First-principles data

According to DD-PBE0 on HSE06 geometries, the sulfur-oxygen pair (S_C–O_i) in 4H-SiC (space group P63mc, hexagonal) (4H polytype, charge +1, spin 1/2, on the quasi-cubic site of C, about C1 symmetry, nucleus: Si with 4 C at 1.80 to 1.89 Å, 1.8 Å from the atom with the most spin) (remark: this charge is never the stable one; the isotropic part lacks core polarization) has a ²⁹Si isotropic hyperfine coupling constant of 26.7 MHz and a b(²⁹Si) (A∥ = a + 2b) of -1.83 MHz.